First-principles data

We ran PET-OMAD-S (machine-learned potential) on tetragonal Ag2 Be1 Ge1 Te4 (#121) (remark: without LO-TO splitting) and found that its highest-frequency Γ mode without LO–TO splitting is 448 cm^-1.
When tetragonal Al1 Ga1 In2 S4 (#121) (on the lattice of In2AlGaSe4) is calculated with PBEsol, the wavenumber of the lowest-lying optical phonon at the Brillouin zone centre (negative if imaginary) is 13.66 cm^-1.